Calculated properties

- Sb2S3 (space group R-3m): HSEsol calculated minimum direct band gap 0.691 eV [measured: Sb2S3 (Pnma): smallest direct gap 1.72 eV (single crystal, optical absorption)]